Computed values

formula & space group & theory & result & experiment \\
\hline
hexagonal barium titanate & P6$_{3}$/mmc & r2SCAN & E_above_hull 8 meV atom⁻¹; cohesive energy 6.45 eV/atom; calculated density 5.86 g/cc & density 5.806 g/cm³ (hexagonal) \\
LiLa$_{2}$FeO$_{6}$ & R-3 & r2SCAN+U & E_above_hull 0.0 meV atom⁻¹; calculated density 6.43 g/cc & - \\